LiIr3 in Imm2 by PBEsol + Boltzmann transport (remark: the same calculation in r2SCAN missed its lab check) → phonon-limited resistivity at 673 K (along a) 22.4 μΩ cm, phonon-limited resistivity at 673 K (along b) 57.4 μΩ cm, phonon-limited resistivity at 673 K (along c) 41.2 μΩ cm, phonon-limited resistivity at 673 K (averaged over directions) 34.7 μΩ cm
Lu2Ni2Al in Immm by RPBE + Boltzmann transport (remark: the same calculation in r2SCAN missed its lab check) → phonon-limited resistivity at 673 K (along a) 29.3 μΩ cm, phonon-limited resistivity at 673 K (along b) 112 μΩ cm, phonon-limited resistivity at 673 K (along c) 59.8 μΩ cm, phonon-limited resistivity at 673 K (averaged over directions) 50.2 μΩ cm
LuCu2 in Imma by r2SCAN + Boltzmann transport (remark: this method missed its lab check) → phonon-limited resistivity at 673 K (along a) 30.5 μΩ cm, phonon-limited resistivity at 673 K (along b) 48.8 μΩ cm, phonon-limited resistivity at 673 K (along c) 62.4 μΩ cm, phonon-limited resistivity at 673 K (averaged over directions) 43.3 μΩ cm